Computed values

* Sc2C3N6 (R-3c): DD-RSH-CAM calculated largest spacing between adjacent energy levels near the Fermi level 5.989 eV, calculated highest occupied to lowest unoccupied eigenvalue gap 5.989 eV
* chalcopyrite MgSiP2, titanium substituting for magnesium, 1 in 8: DD-r²SCANH calculated largest spacing between adjacent energy levels near the Fermi level 1.177 eV, calculated highest occupied to lowest unoccupied eigenvalue gap 1.177 eV, total spin magnetic moment of the cell 2 Bohr magnetons, maximum atom-resolved spin moment 1.464 Bohr magnetons; vs expt.: undoped MgSiP2 (chalcopyrite, I-42d): band gap 2.03 eV (298 K, pseudodirect, E perpendicular to c, photoconductivity)
* ordered BaY2Se2.5S0.5 (C2/m): SevenNet-l3i5 (machine-learned potential) E_form -1.89 eV atom⁻¹
* Mg4In4Ga (Cm): DFT-PBEsol E_form -0.08 eV atom⁻¹
* eta-Ti4Ni2O, platinum substituting for nickel, 1 in 8: DFT-HSE06 (remark: doubtful: it includes the strain energy of another functional's geometry) energy of substitution -1.06 eV
* Al3PSb2 (P3m1): DFT-HSE06 calculated largest spacing between adjacent energy levels near the Fermi level 0.935 eV, calculated highest occupied to lowest unoccupied eigenvalue gap 0.935 eV
* Na2HgSe2(110) (I4/mmm), 9.0 Å film: DFT-HSE06 CBM depth below vacuum 3.28 eV
* beta-Ti3Au (Pm-3n), Mo substituting for Au, 1 in 8: OFR2 density of states within about 0.4 eV of the Fermi energy 1.218 states/eV per atom